Calculated properties

Q: What does RPBE//r2SCAN+rVV10 give for the reaction Al* + 3 F* + 2 HNMe2(g) → Al vacancy + AlF(NMe2)2(g) + 2 HF(g) at a top Al atom (originally bonded to 2 O and 2 F) on F-covered amorphous Al$_{2}$O$_{3}$ (7.2 F atoms/nm²) (lateral cell area of 1.11 nm²) (remark: r2SCAN+rVV10 missed its lab check on which materials etch; one patch of a glass that a learned potential made; the surface is metastable, as it has a lower form)?
A: The overall energy of reaction per atom etched is 3.86 eV.

Task: estimate the ωB97M-V//r2SCAN+rVV10 result for the reaction Ga* + 3 F* + 3 Si(CH3)3(OCH3)(g) → Ga vacancy + Ga(OCH3)3(g) + 3 SiF(CH3)3(g) at a top Ga atom (originally bonded to 5 F) on 5-fold site on the GaF$_{3}$(01-12) surface (lateral cell area of 2.01 nm²) (remark: r2SCAN+rVV10 missed its lab check on which materials etch).
Answer: overall energy of reaction per atom etched 3.79 eV

Task: estimate the ωB97M-V//r2SCAN+rVV10 result for the reaction Hf* + 4 F* + C2H6(g) → Hf vacancy + HfF3(C2H5)(g) + HF(g) at a top Hf atom (originally bonded to 5 F and 1 O) on F-covered amorphous HfO$_{2}$ (6.7 F atoms/nm²) (lateral cell area of 1.19 nm²) (remark: r2SCAN+rVV10 missed its lab check on which materials etch; one patch of a glass that a learned potential made; the surface is metastable, as it has a lower form).
Answer: overall energy of reaction per atom etched 6.79 eV

Q: What does rev-vdW-DF2//r2SCAN+rVV10 give for the reaction Al* + 3 F* + 3 Hhfac(g) → Al vacancy + Al(hfac)3(g) + 3 HF(g) at a top Al atom (originally bonded to 5 F) on α-AlF3(01-12) at its fivefold site (1.92 nm² cell) (remark: r2SCAN+rVV10 missed its lab check on which materials etch)?
A: The overall energy of reaction per atom etched is 3.54 eV.

Q: What does r2SCAN+rVV10 give for the reaction Mg* + 2 Cl* + HNMe2(g) → Mg vacancy + MgCl(NMe2)(g) + HCl(g) at a top Mg atom (originally bonded to 5 Cl) on MgCl$_{2}$(10-14) surface (lateral cell area of 1.56 nm²) (remark: this method missed its lab check on which materials etch)?
A: The overall energy of reaction per atom etched is 5.03 eV.

Q: What does ωB97M-V//r2SCAN+rVV10 give for the reaction Zn* + 2 F* + 2 H2O(g) → Zn vacancy + Zn(OH)2(g) + 2 HF(g) at a top Zn atom (originally bonded to 4 F and 1 O) on fluorinated wurtzite ZnO(10-10) with 11.9 F/nm² (lateral cell area of 1.34 nm²) (remark: r2SCAN+rVV10 missed its lab check on which materials etch; the surface is metastable, as it has a lower form)?
A: The overall energy of reaction per atom etched is 3.31 eV.

Task: estimate the HSE06-D3(BJ)//r2SCAN+rVV10 result for the etch reaction HfF4(s) + 4 CH3OH(g) → Hf(OCH3)4(g) + 4 HF(g) of crystalline HfF$_{4}$ (space group C2/c) (remark: only r2SCAN+rVV10 has a lab check's verdict).
Answer: overall energy of reaction per atom etched 4.08 eV

Task: estimate the rev-vdW-DF2//r2SCAN+rVV10 result for the reaction Ni* + 2 Cl* + H2(g) → Ni vacancy + NiHCl(g) + HCl(g) at a top Ni atom (originally bonded to 5 Cl) on NiCl$_{2}$(10-14) surface (lateral cell area of 1.44 nm²) (remark: r2SCAN+rVV10 missed its lab check on which materials etch).
Answer: overall energy of reaction per atom etched 4.37 eV